Calculated properties

CsCl-type RuAl(110) / about 10 Å of melt-quenched Ta3SiN2 / CsCl-type RuAl(110) junction, 3-sample average of small cells, stacking order bottom to top, parallel close-packed rows
functional: r2SCAN + Landauer transport
remark: this method missed its lab check on sharp joins of pure metals; a learned potential made the glass; it has moments that may be an artifact
resistance-area product: 4.24 fΩ m²

substitutional Pd on the Te site in freestanding 2H-MoTe2 monolayer
functional: rev-vdW-DF2
lowest-energy charge state for a mid-gap Fermi level: 0.00 e

C in No. 227, coherent twin interface on the (111) plane, ε_zz = +3% (z ∥ plane normal), enthalpy at the corresponding fixed σ_zz, repeat distance 36 Å
functional: HSE06 on r2SCAN geometries
remark: not checked against measurements
theoretical band gap of the perfect crystal: 5.176 eV

dissociative electron ionisation of an isolated RuO2F molecule giving neutral RuO2, F⁺ and 2 outgoing electrons
functional: PBE0-D3(BJ)//ωB97X-D3(BJ)
remark: not checked against measurements
thermodynamic threshold energy at 0 K: 21.49 eV